DFT results

Q: What does ωB97M-V//r2SCAN+rVV10 give for Pt(PF₃)₄ adsorbed on hydroxylated α-cristobalite SiO₂(101) with 4.9 single Si–OH groups per nm² (molecular adsorption, coverage 0.61 nm⁻²) (remark: the same calculation in r2SCAN+rVV10 missed its lab check)?
A: The adsorption energy (negative if bound) is -0.73 eV.